Calculated properties

Formula	Space group	Case	Method	Remark	Result
PtCuAl	Imma	-	rev-vdW-DF2	-	mean density of states in a window of roughly ±0.2 eV centred on E_F 0.382 states/eV per atom
tetragonal VNi7	I4/mmm	-	GGA-PBEsol	-	mean density of states in a window of roughly ±0.2 eV centred on E_F 1.274 states/eV per atom
orthorhombic FeCo4Ni3	Pmm2	-	r²SCAN	-	mean density of states in a window of roughly ±0.2 eV centred on E_F 0.835 states/eV per atom; spin polarization near E_F -68.37 %; highest spin magnetic moment among all atomic sites 2.917 μB
Sc4Te3Se	Cmmm	+2.4% uniaxial strain along [100], other dimensions held	DFT-LDA	-	mean density of states in a window of roughly ±0.2 eV centred on E_F 0.691 states/eV per atom
SrPd5Ge2	Immm	at 12 GPa	TASK	-	mean density of states in a window of roughly ±0.2 eV centred on E_F 0.343 states/eV per atom
hexagonal MnOs6Ga	P-6m2	-	DFT-LDA	-	mean density of states in a window of roughly ±0.2 eV centred on E_F 1.020 states/eV per atom; Voigt–Reuss–Hill shear modulus 152.3 GPa; Young's modulus (Voigt–Reuss–Hill average) 403.0 GPa; elastic stiffness coefficient c11 582.9 GPa; elastic stiffness coefficient c12 281.7 GPa; elastic stiffness coefficient c13 251.5 GPa
tetragonal CaAg6Pb2	P4/mmm	-	r²SCAN+SOC	doubtful: the k-mesh, or the interpolation on it, may be too coarse	mean density of states in a window of roughly ±0.2 eV centred on E_F 0.362 states/eV per atom
tetragonal MoRh6Ga	P4/mmm	+1.2% uniaxial strain along [100]	r²SCAN+SOC	-	mean density of states in a window of roughly ±0.2 eV centred on E_F 0.622 states/eV per atom
tetragonal V2Sn	I4/mmm	+4.5% biaxial strain in the (001) plane	r²SCAN	-	mean density of states in a window of roughly ±0.2 eV centred on E_F 0.515 states/eV per atom; mean magnitude of the group velocity on the Fermi surface 3.244 10⁵ m/s; strain energy E_s 43.17 meV atom⁻¹; average of the two in-plane principal stresses (tension taken as positive) 9.391 GPa
cubic Ni7Sb	Fm-3m	-	r²SCAN	-	mean density of states in a window of roughly ±0.2 eV centred on E_F 1.118 states/eV per atom; spin polarization near E_F -63.55 %; highest spin magnetic moment among all atomic sites 0.848 μB
tetragonal TaIr2Al5	I4/mmm	on the lattice of TaCo2Al5	r²SCAN	-	mean density of states in a window of roughly ±0.2 eV centred on E_F 0.124 states/eV per atom; Voigt–Reuss–Hill shear modulus 147.8 GPa; Young's modulus (Voigt–Reuss–Hill average) 372.2 GPa; elastic stiffness coefficient c11 442.2 GPa; elastic stiffness coefficient c12 185.6 GPa; elastic stiffness coefficient c13 177.3 GPa
orthorhombic La2MnCuSi4	Amm2	-	GGA-PBEsol	-	mean density of states in a window of roughly ±0.2 eV centred on E_F 0.651 states/eV per atom; spin polarization near E_F -39.29 %; highest spin magnetic moment among all atomic sites 2.055 μB